the fragmentation pathway [RuF3]⁺ → RuF2 + [F]⁺ (gas phase) was studied in ωB97M-V//ωB97X-D3(BJ) (remark: not checked against measurements; a ground state's spin is unsure), where its dissociation energy at 0 K equals 9.91 eV.